{"formula": "RhAuBe2", "sg": "Fm-3m", "case": "(111) surface", "xc": "r2SCAN", "E_surf [J m⁻²]": 1.75}
{"formula": "Ca2Sn3O8", "sg": "C2/m", "xc": "HSE06", "calculated minimum direct band gap [eV]": 4.59}
{"formula": "NaCuTiS3", "sg": "Pnma", "case": "(100) surface", "xc": "HSE06, as a correction to r²SCAN+rVV10", "ionization energy (HSE06) [eV]": 3.74, "electron affinity χ of the lowest-energy surface calculated with HSE06 [eV]": 2.81}
{"formula": "Rb3(CO3)F", "sg": "R-3c", "xc": "HSE06", "calculated minimum direct band gap [eV]": 5.39}
{"formula": "MgZrAg", "sg": "P4/nmm", "xc": "r2SCAN", "volume [Å3/atom]": 20.4}
{"formula": "Ti7Ta(CO3)16", "sg": "P-1", "xc": "r2SCAN", "remark": "the magnetic order is undecided", "net magnetization [μB per atom]": 0.01}
{"formula": "Y2SbSe", "sg": "Pmmn", "xc": "r2SCAN", "E_f [eV per atom]": -1.71}
{"formula": "CuGe2As3", "sg": "Cc", "xc": "r2SCAN", "D_calc [g/cm3]": 5.46, "E_hull (compound itself excluded from the hull) [meV per atom]": -12, "cohesive energy of the solid [eV per atom]": 3.44, "density of states at the Fermi level [per eV per atom]": 0.03}
{"formula": "wurtz-stannite Cu2HgSiSe4", "xc": "HSE06", "calculated band gap E_g [eV]": 1.05}
{"formula": "Cu2MgSiSe3S", "sg": "Pmn21", "case": "elements: metals", "xc": "r²SCAN+rVV10", "minimum swap energy ΔE_swap over pairs of unlike atoms [eV]": 0.28}
{"formula": "Mn3CrSe6", "sg": "R-3", "xc": "r²SCAN+rVV10", "elongation of the equilibrium crystal shape": 1, "flatness of the Wulff polyhedron": 1.16, "Wulff-averaged surface energy [J m⁻²]": 0.62, "formation energy ΔE_f for a 5 nm crystallite [eV per atom]": -0.665, "sphericity of the Wulff shape": 0.92}
{"formula": "Bi2Pt2O7", "sg": "Fd-3m", "xc": "HSE06", "calculated minimum direct band gap [eV]": 2.28, "calculated band gap including spin-orbit coupling [eV]": 1.84, "D_calc [g/cm3]": 10.95, "E_hull (compound itself excluded from the hull) [meV per atom]": -15}
{"formula": "(110)-oriented Heusler Co2ZrSn surface", "sg": "Fm-3m", "xc": "r2SCAN", "E_ad of C using r²SCAN [eV]": 0.987, "r²SCAN adsorption energy of CH3 [eV]": -0.01, "ΔE(C*) − ΔE(CH3*) computed with r2SCAN [eV]": 1.00}
{"formula": "K2HfF6", "sg": "C2/c", "xc": "r²SCAN+rVV10", "net magnetization [μB per atom]": 0.00}
{"formula": "wurtzite InSb", "sg": "P63mc", "case": "Pd on In's site", "xc": "the study of a defect (r²SCAN+rVV10, against HSE06's band edges)", "formation energy of the defect with the Fermi level at mid-gap, under growth conditions that favour it [eV]": 2.00}
{"formula": "Mg2GaSbN4", "sg": "Pmn2_1", "xc": "HSE06 with spin-orbit coupling where it matters, averaged at 300 K, over all directions", "direction-averaged hole mass from HSE06 [m_0]": 1.62}